| Crystal | Symmetry | System | Method | Cell volume per atom [Å³ per atom] |
|---|---|---|---|---|
| HfWO₅ | I4mm | P = 4 GPa | PBEsol | 18.6 |